Calculated properties

HSE run on cubic indium(III) oxide, molybdenum replacing indium, charge +2, spin 1/2, on the In site with 6 O at a mean 2.19 Å, about C2 symmetry, nucleus: In with 6 O at 2.17 to 2.22 Å, 5.12 Å from the atom with the most spin (remark: the isotropic part lacks core polarization) finished: principal ¹¹⁵In hyperfine value (smallest in size) = 7.18 MHz, principal ¹¹⁵In hyperfine value (middle in size) = 7.21 MHz, principal ¹¹⁵In hyperfine value (largest in size) = 7.91 MHz